Calculated properties

## Co3Pd3Si2 (space group Pmmm, orthorhombic)
SevenNet-l3i5 (machine-learned potential) results
lowest zone-center optical phonon frequency (negative if imaginary): 21.96 cm⁻¹